DFT results

We ran HSE on a neutral In vacancy (site 2 of 2) in Au12CuIn3 in P4/mmm (32-atom cell, from the pure elements) (remark: doubtful: it includes the strain energy of another functional's geometry) and found that its formation energy is 0.88 eV. When a neutral Au-on-Sn antisite in Au2CuSnTe4 in I-42m (32-atom cell, from the pure elements) is calculated with WC (remark: doubtful: it includes the strain energy of another functional's geometry), the formation energy is 1.18 eV. When a neutral As vacancy (site 2 of 3) in Al6P2As3Sb in Pmm2 (24-atom cell, from the pure elements) is calculated with OFR2 (remark: doubtful: it includes the strain energy of another functional's geometry), the formation energy is 3.99 eV. We ran r²SCAN on a neutral Ni vacancy (next to 3 In, 5 Ni and 3 Sn) in Ni6In2SnSb in P-6m2 (30-atom cell, from the pure elements) and found that its formation energy is 0.75 eV. We ran r²SCAN on a neutral Fe vacancy in Ru2FeAl in P4/mmm (32-atom cell, from the pure elements) and found that its formation energy is 2.90 eV. We ran r²SCAN on a neutral Ga antisite on the Zr site (site 2 of 2) in hexagonal ZrCuGa in P-6m2, #187 (36-atom cell, from the pure elements) and found that its formation energy is 2.25 eV. We ran vdW-DF2 on a neutral As-on-Ga antisite (site 4 of 4) in Ga4Al3P2As5 in Cm (42-atom cell, from the pure elements) (remark: doubtful: it includes the strain energy of another functional's geometry) and found that its formation energy is 2.22 eV. We ran GGA-PBEsol on a neutral P monovacancy (site 4 of 5) in monoclinic In3Al3P5Sb in Cm, #8 (36-atom cell, from the pure elements) (remark: doubtful) and found that its formation energy is 2.82 eV.